tetragonal CdCu2Sc3 (P4/mmm, No. 123) was studied in WC, where its calculated energy band gap equals 0.0 eV.
orthorhombic Ag3ZnLaSi2 (Amm2, No. 38) was studied in DFT-PBEsol, where its calculated energy band gap equals 0.0 eV.
Within hybrid DFT (HSE06), alpha-V2Zn2O7 (at 4.5 GPa) is found to have a calculated energy band gap of 3.4 eV.
Within DFT (r2SCAN), tetragonal Zn2CuMgSe4 (I-42m, No. 121) (+2% uniaxial strain along [100], other dimensions held) is found to have a calculated energy band gap of 0.0 eV.
monoclinic C12H9NOS2 (P2_1/c, No. 14) (at 1 GPa) was studied in MGGAC, where its calculated energy band gap equals 3.0 eV.
Within rVV10, monoclinic C6Cl4S6Os2 (C2/m, No. 12) (at 2 GPa) is found to have a calculated energy band gap of 1.5 eV.
tetragonal Ag5F4I (I4/m, No. 87) (+2.25% biaxial strain in the (001) plane) was studied in MS-PBEl, where its calculated energy band gap equals 0.5 eV.
Within r2SCAN+SOC, orthorhombic CuMo (Pmma, No. 51) is found to have a calculated energy band gap of 0.0 eV.
orthorhombic ordered Rb0.25K0.75I (Cmmm, No. 65) (on the lattice of RbTl3I4) was studied in DSH, where its calculated energy band gap equals 6.5 eV.
monoclinic Ga4AgCuPt2 (Pm, No. 6) (on the lattice of Pt2AgAuGa4) was studied in HSE12s, where its calculated energy band gap equals 0.0 eV.
rhombohedral AlW6Nb (R-3m, No. 166) was studied in hybrid DFT (HSE06), where its calculated energy band gap equals 0.0 eV.
Within DD-r2SCANH, C14H4S12 (P-1) (-3% biaxial strain in the (001) plane, other dimensions held) is found to have a calculated energy band gap of 2.4 eV.